Calculated properties

Ti2Ge [I4/mmm, no. 139], Pb(Ge) defect, site fraction 1/10
functional: DFT (LDA)
remark: doubtful: it includes the strain energy of another functional's geometry
ΔE_sub: 1.76 eV

CrRu2Zn [P4/mmm], neutral O interstitial, 32-atom cell
functional: DFT-r2SCAN
greatest distance moved by any host atom: 0.304 Å